Calculated properties

* Be2 Cd1 S2 Se1 (Cc): MS0 electron effective mass 0.44 electron masses
* Ca2 Ni1 (Cmcm): HISS density of states within about 0.2 eV of the Fermi level 0.506 states/eV per atom